bare Cu(100), ordered monolayer of the thiol C12H23F3S (R-SH → RS* + ½ H2, R = 12,12,12-trifluorododecyl), 3.16 molecules per nm², 1 per cell
functional: rev-vdW-DF2
remark: this kind of calculation missed its lab check; without the metal adatoms that real thiolates bind
monolayer thickness d between the uppermost atoms of the uncoated substrate and of the molecules, neglecting H: 11.9 Å